First-principles data

1. monoclinic HfTeSe₄ (No. 12): r2SCAN+rVV10 E_hull 31 meV per atom, cohesive energy of the solid 4.09 eV atom⁻¹, mass per unit volume 6.44 g/cm³, E_form (SOC) -0.749 eV atom⁻¹
2. orthorhombic FeSeO₄ (No. 63): r2SCAN+U E_hull 76 meV per atom, mass per unit volume 4.36 g/cm³